Compound, Space group, Case, Theory, Remark, Result
Cu2LiS4Ta, "P-42m, #111", temperature: 300, Boltzmann equation in r2SCAN, -, "mean phonon thermal conductivity at room temperature calculated with the r2SCAN functional 5.1 W/(m K); lattice thermal conductivity along the least conductive direction at room temperature (BTE, r2SCAN) 1.97 W/(m K); anisotropy factor κ_lat(max)/κ_lat(min) at room temperature from the BTE with the r2SCAN meta-GGA 3.37; r2SCAN BTE mode-averaged phonon linewidth normalized by frequency at room temperature 3.4 %; ratio of coherence conductivity κ_c to total lattice thermal conductivity κ_L at room temperature (BTE with the r2SCAN functional) 2 %"
Bi2MgO3(TeO3), R3, -, DFT (r2SCAN), without LO-TO splitting, highest Γ-point phonon frequency 761 cm-1
BaMn2P2, "I4/mmm, #139", -, "r2SCAN+rVV10, averaged at 300 K", -, average hole effective mass 1.10 m_e
monoclinic AlNbO4, C2/m, -, optB86b-vdW, -, atomic volume 11.9 Å³ per atom
AlO6SbSr2, "I4/m, #87", -, DD-r2SCANH with spin-orbit coupling, -, DD-r2SCANH minimum direct gap minus fundamental gap 0.00 eV
Ba2P4Si, "I-42d, #122", -, hybrid DFT (HSE06), -, theoretical E_g (direct) 1.93 eV
Ba2GaO6Ta, "Fm-3m, #225", -, DFT (r2SCAN), -, m_e* 1.59 m_e
CNb2S MAX phase, "P63/mmc, #194", -, DFT (r2SCAN), -, atomic volume 13.3 Å³ per atom